[DFT (r2SCAN)] rutile O2Sn, In-N pair (In_{Sn}–N_{O}), charge +4, C1 symmetry, atom: the defect's N, with 2 O as neighbours: on-site force constant along the stiffest axis (all other atoms fixed) = 50.2 eV/Å², second-largest eigenvalue of the single-atom Hessian (all other atoms frozen) = 45.4 eV/Å², smallest eigenvalue of the on-site force-constant matrix with all other atoms held fixed = 5.81 eV/Å²
[DFT (r2SCAN)] monoclinic O2Zr, Si-Ta pair (Si_{Zr}–Ta_{Zr}), charge +1, C1 symmetry, atom: the defect's Si, with 4 O as neighbours: on-site force constant along the stiffest axis (all other atoms fixed) = 41.3 eV/Å², second-largest eigenvalue of the single-atom Hessian (all other atoms frozen) = 38.1 eV/Å², smallest eigenvalue of the on-site force-constant matrix with all other atoms held fixed = 26.6 eV/Å²